Relaxed structures from a DFT study of the reaction Cu(P(CH3)3)(acac)* → Cu(P(CH3)3)* + acac* on Al-terminated θ-CuAl2(001) precovered with 5.5 CH3 per nm²

They can include metastable forms and reference structures, such as a clean host or a free molecule. Learned potentials proposed many of the starting structures, and made any amorphous part.

A slab (Al80C10Cu30H30), relaxed in rev-vdW-DF2 with the first 60 atoms held:
150
Lattice="13.5152 0 0 0 13.5152 0 0 0 25" pbc="T T F"
Al 2.275 0.068 6
Al 5.474 0.428 6
Al 13.447 2.275 6
Al 3.131 2.635 6
Al 7.681 2.771 6
Al 10.88 3.131 6
Al 5.338 4.978 6
Al 8.537 5.338 6
Al 13.087 5.474 6
Al 2.771 5.834 6
Al 10.744 7.681 6
Al 0.428 8.041 6
Al 4.978 8.177 6
Al 8.177 8.537 6
Al 2.635 10.384 6
Al 5.834 10.744 6
Al 10.384 10.88 6
Al 0.068 11.24 6
Al 8.041 13.087 6
Al 11.24 13.447 6
Cu 0 0 7.218
Cu 9.461 1.352 7.218
Cu 5.406 2.703 7.218
Cu 1.352 4.055 7.218
Cu 10.812 5.406 7.218
Cu 6.758 6.758 7.218
Cu 2.703 8.109 7.218
Cu 12.164 9.461 7.218
Cu 8.109 10.812 7.218
Cu 4.055 12.164 7.218
Al 3.987 0.924 8.435
Al 7.186 1.284 8.435
Al 11.736 1.419 8.435
Al 1.419 1.779 8.435
Al 9.393 3.627 8.435
Al 12.591 3.987 8.435
Al 3.627 4.122 8.435
Al 6.826 4.482 8.435
Al 1.284 6.33 8.435
Al 4.482 6.69 8.435
Al 9.033 6.826 8.435
Al 12.232 7.186 8.435
Al 6.69 9.033 8.435
Al 9.889 9.393 8.435
Al 0.924 9.529 8.435
Al 4.122 9.889 8.435
Al 12.096 11.736 8.435
Al 1.779 12.096 8.435
Al 6.33 12.232 8.435
Al 9.529 12.591 8.435
Cu 0 0 9.653
Cu 9.461 1.352 9.653
Cu 5.406 2.703 9.653
Cu 1.352 4.055 9.653
Cu 10.812 5.406 9.653
Cu 6.758 6.758 9.653
Cu 2.703 8.109 9.653
Cu 12.164 9.461 9.653
Cu 8.109 10.812 9.653
Cu 4.055 12.164 9.653
Al 10.963 3.09 10.745
Al 2.569 10.442 10.741
Al 11.239 13.368 10.738
Al 2.261 0.075 10.849
Al 7.649 2.77 10.801
Al 8.516 5.329 10.773
Al 13.117 5.485 10.796
Al 2.826 5.786 10.761
Al 0.427 8.06 10.833
Al 5.028 8.22 10.843
Al 5.853 10.786 10.826
Al 10.357 10.817 10.85
Al 5.494 0.457 10.913
Al 0.016 2.215 10.919
Al 3.143 2.661 10.859
Al 5.379 4.951 10.866
Al 10.68 7.708 10.916
Al 0.009 11.269 10.894
Al 7.989 13.084 10.899
Al 8.156 8.54 10.999
Cu 9.414 1.355 12.088
Cu 1.359 3.992 12.146
Cu 10.834 5.418 12.071
Cu 2.705 8.101 12.093
Cu 4.046 12.218 12.092
Cu 5.397 2.748 12.206
Cu 6.758 6.741 12.151
Cu 12.157 9.476 12.188
Cu 8.078 10.805 12.185
Cu 0.044 13.477 12.185
Al 9.249 3.703 12.884
Al 3.73 1.029 12.997
Al 12.514 3.9 13.022
Al 4.363 6.464 12.966
Al 12.414 7.127 13.037
Al 1.056 9.747 12.983
Al 4.12 9.888 12.964
Al 9.801 12.61 12.958
Al 11.689 1.385 13.053
Al 1.381 6.263 13.115
Al 8.941 6.474 13.32
Al 7.341 1.809 13.439
Al 6.698 8.915 13.447
Al 6.108 11.722 13.435
Al 10.067 9.956 13.498
Al 1.12 1.836 13.589
Al 3.46 3.884 13.572
Al 6.575 4.623 13.553
Al 12.417 11.697 13.57
Al 1.959 12.326 13.558
C 9.589 6.513 15.212
H 10.505 7.116 15.312
C 7.562 1.497 15.39
H 9.861 5.469 15.443
C 6.54 8.583 15.416
C 6.132 12.087 15.386
C 0.567 1.94 15.518
C 6.492 4.768 15.549
C 9.867 9.754 15.466
C 2.382 12.36 15.518
H 8.065 0.543 15.598
C 3.277 3.849 15.565
H 5.467 8.422 15.622
C 12.595 11.704 15.564
H 5.735 13.076 15.647
H 13.293 1.204 15.739
H 3.46 12.524 15.655
H 8.209 2.307 15.762
H 0.171 2.935 15.776
H 2.221 3.984 15.841
H 7.078 7.692 15.76
H 9.072 9.06 15.75
H 7.144 11.994 15.808
H 7.517 4.825 15.945
H 5.948 5.663 15.885
H 10.806 9.427 15.937
H 9.609 10.747 15.869
H 5.492 11.329 15.862
H 13.301 12.471 15.904
H 6.62 1.53 15.955
H 3.635 2.919 16.033
H 6.011 3.886 15.992
H 3.844 4.688 15.991
H 8.871 6.858 15.966
H 6.865 9.446 16.014
H 12.935 10.734 15.959
H 2.125 11.386 15.963
H 11.613 11.926 16.008
H 1.847 13.138 16.078
H 1.421 1.738 16.18
